First-principles data

Formula; Space group; Case; Method; Remark; Surface energy σ [J m-2]
Ta₂Ru₃IrAl₂(110) slab; No. 99; 10.8 Å film; HSE06; doubtful: it includes the strain energy of another functional's geometry; 2.19